Simulation summary

We ran PBEsol+D3(BJ) on gahnite (zinc aluminate) (remark: doubtful: it includes the strain energy of another functional's geometry) and found that its formation energy is -2.71 eV per atom. Experiment gives it a formation enthalpy of -493.6 kcal/mol, or -3.058 eV/atom (gahnite, 298 K).